Calculated properties

crystal	system	theory	mean length of the bonds between Ru and the ligand's endocyclic N [Å]	average Ru–OH₂ bond length [Å]	no. of H-bonds donated to outer H₂O	hydrogen-bond number N_HB (donor: outer waters, acceptor: solute)
[Ru(C10H8N2)(H2O)4]³⁺(aq)	octahedral, doublet, ligand bound by 2 ring N; ligand, in any protonation state: 2,2′-bipyridine	B3LYP-D4/C-PCM with 12 explicit outer waters	2.031	2.074	8	1
aqueous [Ru(C5H5N)(H2O)5]³⁺	octahedral, doublet, ligand bound by 1 ring N; ligand, in any protonation state: pyridine	B3LYP-D4/C-PCM with 12 explicit outer waters	2.052	2.060	10	0.00
[Ru(C3H4N2)2(H2O)4]³⁺(aq)	octahedral, doublet, ligand bound by 2 ring N, protonated at ring N ×2; ligand, in any protonation state: pyrazole	B3LYP-D4/C-PCM with 12 explicit outer waters	2.018	2.084	10	1